Calculated properties

[revPBE] HfSSe (space group #11), Te-for-S substitution (Te_S), 1-in-8 replacement (remark: doubtful: it includes the strain energy of another functional's geometry): substitution energy E_sub = 1.03 eV